First-principles data

a single Hf adatom on Mo(211) by transition-state theory on r²SCAN+rVV10 (remark: this method missed its lab check on barriers; the slab's magnetism may be an artefact) => Γ_hop per path in the easiest direction at 25 °C 93000 s⁻¹, Γ_hop per path in the easiest direction at 100 °C 2.7e+06 s⁻¹, Γ_hop per path in the easiest direction at 250 °C 1.3e+08 s⁻¹, Γ_hop per path in the easiest direction at 400 °C 1.1e+09 s⁻¹
single C adatom on the adsorbate-free W-terminated WC(0001) face by transition-state theory on r²SCAN+rVV10 (remark: this method missed its lab check on barriers) => Γ_hop per path in the easiest direction at 25 °C 12000 s⁻¹, Γ_hop per path in the easiest direction at 100 °C 650000 s⁻¹, Γ_hop per path in the easiest direction at 250 °C 6.4e+07 s⁻¹, Γ_hop per path in the easiest direction at 400 °C 8.1e+08 s⁻¹
isolated O adatom on the bare TiC(100) surface by transition-state theory on rev-vdW-DF2 with r²SCAN+rVV10's prefactor (remark: the same calculation in r2SCAN+rVV10 missed its lab check on barriers) => Γ_hop per path in the easiest direction at 25 °C 5.7e-10 s⁻¹, Γ_hop per path in the easiest direction at 100 °C 1.6e-05 s⁻¹, Γ_hop per path in the easiest direction at 250 °C 2.0 s⁻¹, Γ_hop per path in the easiest direction at 400 °C 1400 s⁻¹
isolated W adatom on Ag(111) under 1.5% biaxial compressive strain by transition-state theory on PBEsol with r²SCAN+rVV10's prefactor (remark: not checked against measurements; only a scale, as the barrier is under 3 kT) => Γ_hop per path in the easiest direction at 25 °C 3e+11 s⁻¹, Γ_hop per path in the easiest direction at 100 °C 3.9e+11 s⁻¹, Γ_hop per path in the easiest direction at 250 °C 5.1e+11 s⁻¹, Γ_hop per path in the easiest direction at 400 °C 5.9e+11 s⁻¹
single Sb atom adsorbed on Ir(100) by transition-state theory on r²SCAN+rVV10 (remark: this method missed its lab check on barriers) => Γ_hop per path in the easiest direction at 25 °C 3.3e-07 s⁻¹, Γ_hop per path in the easiest direction at 100 °C 0.0021 s⁻¹, Γ_hop per path in the easiest direction at 250 °C 44 s⁻¹, Γ_hop per path in the easiest direction at 400 °C 11000 s⁻¹
isolated Hf adatom on the bare MgO(100) surface by transition-state theory on PBEsol with r²SCAN+rVV10's prefactor (remark: the same calculation in r2SCAN+rVV10 missed its lab check on barriers; the program warned about an electronic state; assumes that the spin changes freely along the path) => Γ_hop per path in the easiest direction at 25 °C 0.087 s⁻¹, Γ_hop per path in the easiest direction at 100 °C 40 s⁻¹, Γ_hop per path in the easiest direction at 250 °C 44000 s⁻¹, Γ_hop per path in the easiest direction at 400 °C 2.1e+06 s⁻¹
single Ni atom adsorbed on Os(0001) by transition-state theory on PBEsol with r²SCAN+rVV10's prefactor (remark: the same calculation in r2SCAN+rVV10 missed its lab check on barriers) => Γ_hop per path in the easiest direction at 25 °C 4.8e+06 s⁻¹, Γ_hop per path in the easiest direction at 100 °C 7.3e+07 s⁻¹, Γ_hop per path in the easiest direction at 250 °C 1.6e+09 s⁻¹, Γ_hop per path in the easiest direction at 400 °C 9.2e+09 s⁻¹
single W adatom on 1.5% biaxially tensile-strained Ti(0001) by transition-state theory on RPBE (remark: not checked against measurements; functionals disagree on its spin; the prefactor is assumed, and may be tenfold off; only a scale, as the barrier is under 3 kT) => Γ_hop per path in the easiest direction at 400 °C 9.5e+11 s⁻¹
one Co atom adsorbed on two Rh monolayers grown pseudomorphically on Ru(0001) by transition-state theory on PBEsol (remark: not checked against measurements; the added element's arrangement is assumed) => Γ_hop per path in the easiest direction at 25 °C 4e+07 s⁻¹, Γ_hop per path in the easiest direction at 100 °C 3.9e+08 s⁻¹, Γ_hop per path in the easiest direction at 250 °C 5.3e+09 s⁻¹, Γ_hop per path in the easiest direction at 400 °C 2.3e+10 s⁻¹
isolated Cl adatom on clean wurtzite ZnO(101̄0) by transition-state theory on rev-vdW-DF2 with r²SCAN+rVV10's prefactor (remark: the same calculation in r2SCAN+rVV10 missed its lab check on barriers) => Γ_hop per path in the easiest direction at 25 °C 1.5e+08 s⁻¹, Γ_hop per path in the easiest direction at 100 °C 1.2e+09 s⁻¹, Γ_hop per path in the easiest direction at 250 °C 1.3e+10 s⁻¹, Γ_hop per path in the easiest direction at 400 °C 5e+10 s⁻¹
a single Ag adatom on Cu(110) under 1.5% of biaxial compression by transition-state theory on r²SCAN+rVV10 (remark: not checked against measurements) => Γ_hop per path in the easiest direction at 25 °C 2.4e+07 s⁻¹, Γ_hop per path in the easiest direction at 100 °C 2.3e+08 s⁻¹, Γ_hop per path in the easiest direction at 250 °C 3e+09 s⁻¹, Γ_hop per path in the easiest direction at 400 °C 1.2e+10 s⁻¹
a single Ti adatom on bare TaC(100) by transition-state theory on RPBE with r²SCAN+rVV10's prefactor (remark: the same calculation in r2SCAN+rVV10 missed its lab check on barriers; functionals disagree on its spin) => Γ_hop per path in the easiest direction at 25 °C 8.1e+08 s⁻¹, Γ_hop per path in the easiest direction at 100 °C 3.9e+09 s⁻¹, Γ_hop per path in the easiest direction at 250 °C 2.3e+10 s⁻¹, Γ_hop per path in the easiest direction at 400 °C 6.1e+10 s⁻¹
isolated Ta adatom on the bare ZrN(100) surface by transition-state theory on rev-vdW-DF2 with r²SCAN+rVV10's prefactor (remark: the same calculation in r2SCAN+rVV10 missed its lab check on barriers; the program warned about an electronic state) => Γ_hop per path in the easiest direction at 25 °C 2.4e-08 s⁻¹, Γ_hop per path in the easiest direction at 100 °C 0.00024 s⁻¹, Γ_hop per path in the easiest direction at 250 °C 9.0 s⁻¹, Γ_hop per path in the easiest direction at 400 °C 3100 s⁻¹
a single Cr adatom on θ-TaN(0001), with a full layer of NH in the places of the next N by transition-state theory on rev-vdW-DF2 (remark: the same calculation in r2SCAN+rVV10 missed its lab check on barriers; an idealized termination; the prefactor is assumed, and may be tenfold off) => Γ_hop per path in the easiest direction at 25 °C 1.2e-09 s⁻¹, Γ_hop per path in the easiest direction at 100 °C 3.4e-05 s⁻¹, Γ_hop per path in the easiest direction at 250 °C 4.6 s⁻¹, Γ_hop per path in the easiest direction at 400 °C 3400 s⁻¹
isolated Ru adatom on monolayer WS₂ under 1.5% biaxial tensile strain by transition-state theory on r²SCAN+rVV10 (remark: this method missed its lab check on barriers) => Γ_hop per path in the easiest direction at 25 °C 4.4e-05 s⁻¹, Γ_hop per path in the easiest direction at 100 °C 0.16 s⁻¹, Γ_hop per path in the easiest direction at 250 °C 1900 s⁻¹, Γ_hop per path in the easiest direction at 400 °C 350000 s⁻¹
lone tin adatom on a hexagonal BN monolayer by transition-state theory on PBEsol with r²SCAN+rVV10's prefactor (remark: the same calculation in r2SCAN+rVV10 missed its lab check on barriers) => Γ_hop per path in the easiest direction at 25 °C 1e+08 s⁻¹, Γ_hop per path in the easiest direction at 100 °C 8e+08 s⁻¹, Γ_hop per path in the easiest direction at 250 °C 8.4e+09 s⁻¹, Γ_hop per path in the easiest direction at 400 °C 3.1e+10 s⁻¹